Simulation summary

crystal; space group; case; functional; remark; result
MgCd2Zn3O6; R3; -; DFT (PBEsol); -; "directionally averaged hole effective mass (harmonic mean) 0.407 m_0; GH 30.37 GPa; polycrystalline Young's modulus (Hill) 83.97 GPa; largest normal-mode wavenumber at the simulation cell's Brillouin-zone center 561.0 cm⁻¹; ΔE_mix vs. P3m1 MgZnO2 and P3m1 CdZnO2 -3.092 meV/atom; Poisson's ratio (Voigt–Reuss–Hill average) 0.383"
InGaAlAs3; P3m1; -; DFT (PBE); doubtful: the gap is so narrow that the bands may be inverted; directionally averaged hole effective mass (harmonic mean) 0.073 m_0
In2AlGaTe4; P3m1; -; PBE+D3(BJ); -; "directionally averaged hole effective mass (harmonic mean) 0.175 m_0; GH 15.67 GPa; polycrystalline Young's modulus (Hill) 38.94 GPa; largest normal-mode wavenumber at the simulation cell's Brillouin-zone center 373.9 cm⁻¹; ΔE_mix vs. P-6m2 InGaTe2 and P-6m2 InAlTe2 -3.661 meV/atom; Poisson's ratio (Voigt–Reuss–Hill average) 0.243"
Ga3Te2Se; Cm; -; DFT-LDA; -; directionally averaged hole effective mass (harmonic mean) 0.275 m_0
K6NbSbSe8; R3; -; r2SCAN meta-GGA; -; "directionally averaged hole effective mass (harmonic mean) 1.396 m_0; ΔE_mix vs. R3c K3SbSe4 and R3c K3NbSe4 -3.035 meV/atom"
SnSb2Te4; R-3m; -; r²SCAN+rVV10; -; directionally averaged hole effective mass (harmonic mean) 0.120 m_0
BaSrZrSnO6; Pmmm; -; DFT-LDA; doubtful; directionally averaged hole effective mass (harmonic mean) 1.118 m_0
MgSc2S4; Fd-3m; -; mBJ; -; directionally averaged hole effective mass (harmonic mean) 0.733 m_0
CdZnSiO4; Imma; -; r2SCAN meta-GGA; -; directionally averaged hole effective mass (harmonic mean) 1.062 m_0
Mg2SnSiN4; I-4; -; PBE+D3; -; directionally averaged hole effective mass (harmonic mean) 1.066 m_0
Sr2ZrSnO6; P4/mbm; -; DFT (PBE); doubtful; directionally averaged hole effective mass (harmonic mean) 2.337 m_0
β-H2CdO2; -; -; r²SCAN+D3(BJ); -; directionally averaged hole effective mass (harmonic mean) 1.151 m_0
monoclinic InSe; C2/m; freestanding sheet, N = 2 layers; r2SCAN meta-GGA; -; directionally averaged hole effective mass (harmonic mean) 2.595 m_0
LaSi2NbO8; I-4m2; -; optB88-vdW; doubtful; directionally averaged hole effective mass (harmonic mean) 1.309 m_0
BaSrTiSnO6; Pmmm; -; DFT-LDA; -; "directionally averaged hole effective mass (harmonic mean) 1.054 m_0; GH 107.7 GPa; polycrystalline Young's modulus (Hill) 269.8 GPa; Poisson's ratio (Voigt–Reuss–Hill average) 0.253; isotropic aggregate VP 7.136 km/s; transverse elastic wave velocity in the polycrystal 4.106 km/s"
MgGeO3; C2/m; -; DFT-LDA; doubtful; directionally averaged hole effective mass (harmonic mean) 3.134 m_0